InGaSe<sub>2</sub> in #156, under +1.5% shear between [11-20] and [0001]
functional: rVV10
strain energy E<sub>s</sub>: 0.188 meV atom⁻¹
σ<sub>shear</sub>: 0.143 GPa

L10 NiFe, under +2.4% shear between [001] and [100]
functional: EAM (force field)
strain energy E<sub>s</sub>: 2.077 meV atom⁻¹
σ<sub>shear</sub>: 2.442 GPa

SrMgC2O6 in R-3, -1% biaxial strain in the (0001) plane
functional: r2SCAN+D3(BJ)
strain energy E<sub>s</sub>: 1.418 meV atom⁻¹
average in-plane stress (tensile positive): -2.006 GPa

InBiTa<sub>2</sub>O<sub>8</sub> in #2, under biaxial strain of -0.8% in the (001) plane
functional: PBEsol
strain energy E<sub>s</sub>: 1.235 meV atom⁻¹
average in-plane stress (tensile positive): -1.954 GPa